r²SCAN predicts that the (010) facet of monoclinic Mo₂N₃ (Cm) (4.3 Å thick) has a surface energy of 2.49 J/m².

SG4 gives orthorhombic GaAl₅Sr₄ (Amm2) an energy of formation of -0.20 eV per atom.

PBEsol predicts that the (100) surface of CoNi2 (C2/c) (8.0 Å film) has a net moment of 1.03 μB per atom.

HSE06 gives the (100) facet of orthorhombic LaBaSi₂ (Cmcm) (4.6 Å thick) (remark: doubtful: it includes the strain energy of another functional's geometry) a surface energy of 0.89 J/m².

vdW-DF-C09 gives an Au atom occupying a Pt lattice site (site 7 of 7) in monoclinic NiPt₇Si₈ (Pm) (1 out of 14) (remark: doubtful: it includes the strain energy of another functional's geometry) a substitution energy of 1.81 eV.

PBEsol predicts that a film, in (010) orientation, of TiInAgS₃ (ca. 8 Å thick, in the ordered crystal's own setting, outermost In sites occupied by Li) has an ionization potential of 4.43 eV.

r2SCAN+SOC predicts that the (001) facet of orthorhombic SnCuNb (Pnma) (11.8 Å thick) (remark: doubtful: it includes the strain energy of another functional's geometry) has a surface energy of 1.57 J/m².

PBEsol gives orthorhombic MoGe₅N₈ (Pmna) (two widely spaced dopants) (remark: doubtful: the moment doesn't fit the electron count, so bands are partly filled on this k-mesh) a net spin moment of the cell of 2.37 μB and a largest spin moment on one atom of 0.670 μB.

HISS predicts that rhombohedral In₂LaKCl₆ (R3) has a calculated widest gap near the Fermi level of 4.814 eV and a calculated gap between filled and empty levels of 4.814 eV.

HSE06 predicts that the (010) facet of orthorhombic AlGaAsSb (Pmm2) (10.5 Å thick) has an electron affinity of 4.10 eV.

HISS gives the (010) facet of monoclinic Cu₂LaF₆ (C2/m) (8.1 Å thick) a largest spin moment on one atom of 0.839 μB.

r²SCAN gives the (10-10) facet of hexagonal MoVSi (P-62m) (11.5 Å thick) a density of states within about 0.2 eV of the Fermi level of 0.689 states/eV per atom.

When MgSe (zincblende, F-43m) is measured, the band gap is 4.0 eV. GW (G0W0@r2SCAN) gives rhombohedral MgSe (R3m) a calculated widest gap near the Fermi level of 4.381 eV and a calculated gap between filled and empty levels of 4.381 eV.

PBEsol predicts that the (001) facet of rock-salt CrN (6.1 Å thick) (remark: not the ground state) has a density of states within about 0.2 eV of the Fermi level of 0.789 states/eV per atom, a spin polarisation near the Fermi level of 38.95 % and a largest spin moment on one atom of 1.939 μB.

PBEsol gives Sr substituting for Ba in Ba2Pd3AuIn4 (C222) (1 in 6) a lattice constant a of 6.818 Å, a lattice constant b of 6.788 Å, a lattice constant c of 10.46 Å, a mean distance from the doped site to its 18 nearest neighbours of 3.608 Å and a change in volume per atom of -0.829 %.

HSE06 gives Lu substituting for Y in Ba2YB2O6Cl (P21/m) (1 in 4) (remark: doubtful: it includes the strain energy of another functional's geometry) a substitution energy of 0.27 eV.